First-principles data

We ran r2SCAN with spin–orbit coupling on AgRbTe2Zn (space group Cmme, #67) and found that its valence spin splitting is 0.00 meV, its valence spin splitting coefficient α is 0.00 eV Å, its conduction spin splitting is 0.00 meV and its conduction spin splitting coefficient α is 0.00 eV Å.

When ScHBr2 (space group R3m) is calculated with r2SCAN with spin–orbit coupling, the valence spin splitting is 0.00 meV and the conduction spin splitting is 13 meV.

When Zn2In2S5 (space group P63mc) is calculated with r2SCAN with spin–orbit coupling, the valence spin splitting is 0.00 meV, the conduction spin splitting is 0.00 meV and the conduction spin splitting coefficient α is 0.07 eV Å.

When RbS3Tl (space group P21, #4) is calculated with r2SCAN with spin–orbit coupling, the valence spin splitting is 33 meV, the valence spin splitting coefficient α is 0.10 eV Å and the conduction spin splitting is 4 meV.

We ran r2SCAN with spin–orbit coupling on AtFPb (space group P4/nmm, #129) and found that its valence spin splitting is 0.00 meV, its valence spin splitting coefficient α is 0.00 eV Å, its conduction spin splitting is 0.00 meV and its conduction spin splitting coefficient α is 0.00 eV Å.

We ran r2SCAN with spin–orbit coupling on AgNa4O8Tl3 (space group C2/m, #12) and found that its valence spin splitting is 0.00 meV, its valence spin splitting coefficient α is 0.00 eV Å, its conduction spin splitting is 0.00 meV and its conduction spin splitting coefficient α is 0.00 eV Å.

When CaCeO4Rb2 (space group P2/m, #10) is calculated with r2SCAN with spin–orbit coupling, the valence spin splitting is 0.00 meV, the valence spin splitting coefficient α is 0.00 eV Å, the conduction spin splitting is 0.00 meV and the conduction spin splitting coefficient α is 0.00 eV Å.

We ran r2SCAN with spin–orbit coupling on RbNaLi6Si2O8 (space group C2/m) and found that its valence spin splitting is 0.00 meV, its valence spin splitting coefficient α is 0.00 eV Å, its conduction spin splitting is 0.00 meV and its conduction spin splitting coefficient α is 0.00 eV Å.